DFT results

InGaZnO$_4$ quenched into the amorphous state at 270 K ps⁻¹, O atom (neighbours Ga at 1.86 Å (which has 4 O), Zn at 1.96 Å (5 O), In at 2.22 Å (6 O), In at 2.30 Å (5 O); 1.55 Å from the defect) at an O vacancy (charge +2; the missing O was bonded to 3 In and 1 Zn; nearest metals In at 1.8 Å, Zn at 2.2 Å, In at 2.4 Å, In at 2.6 Å and Zn at 3.3 Å) | r2SCAN with a full core hole (remark: such values missed their lab check; a learned potential made the glass; includes a lasting rearrangement of the glass) | ΔE$_{onset}$ (O K-edge XAS, relative to the same atom without the defect) 0.39 eV | O K-edge XAS spectral centroid relative to that of the same atom in the absence of the defect 0.22 eV